First-principles data

Calculations on Co4 Nb1 Ti1 (F-43m, #216) with PBEsol yield a DOS near E_F (about ±0.4 eV) of 1.447 states/eV per atom, a spin polarization near E_F of -7.44 % and a maximum site-projected spin moment of 0.313 μ_B.
With PBEsol, we obtain for Ge6 Ti2 W1 (C222, #21) a volume per atom of 15 A^3/atom.
With SevenNet-0 (machine-learned potential), we obtain for the Ga_Ni defect (next to 8 Al) in Al2 Mn1 Ni3 (P4/mmm, #123) (1 in 12) a ΔE_sub of 1.5 eV.
With optB86b-vdW, we obtain for the Cu_i^× defect in C3 Ge1 Si4 (Amm2, #38) (32-atom cell) a DOS near E_F (about ±0.4 eV) of 0.144 states/eV per atom.
With PBEsol, we obtain for a (10-10)-oriented surface of Co1 Mn1 (R-3m, #166) (4.9 Å film) (remark: doubtful) a DOS near E_F (about ±0.2 eV) of 1.928 states/eV per atom.
Calculations on the Cl_O defect (site 2 of 6) in Mg1 O6 Zn5 (P3m1, #156) (1 in 18) with LDA (remark: doubtful: it includes the strain energy of another functional's geometry) yield a ΔE_sub of 2.7 eV.
With LDA, we obtain for the Hg_Al defect in Al1 As3 Ga3 Sb1 (Amm2, #38) (1 in 4) (remark: doubtful: it includes the strain energy of another functional's geometry) a ΔE_sub of 1.4 eV.
With PBEsol, we obtain for a (001)-oriented surface of monoclinic tricobalt tetraselenide (15.8 Å film) a work function φ of 5.1 eV.